DD-PBE0 on HSE06 geometries predicts that the fluorine–titanium complex (F_i–Ti_Hf) in monoclinic hafnia (space group P21/c) (charge -2, spin 1/2, about C1 symmetry, nucleus: Hf with 7 O at 2.04 to 2.25 Å, 3.47 Å from the atom with the most spin) (remark: hardly checked against measurements for such a metal; the isotropic part lacks core polarization) has a ¹⁷⁷Hf isotropic hyperfine parameter a_iso of 5.08 MHz and a dipolar ¹⁷⁷Hf hyperfine coupling constant T (A∥ = a_iso + 2T) of -0.14 MHz.